Calculated properties

YRh3Sn2 [P6mm], Bi substituting for Sn, 1 in 12 / SCAN+rVV10 / density of states within about 0.4 eV of the Fermi level 0.305 states/eV per atom
Pt7Pd [Fm-3m], Al substituting for Pt (next to 12 Pt), 1 in 28 / DFT (PBEsol) / density of states within about 0.4 eV of the Fermi level 1.370 states/eV per atom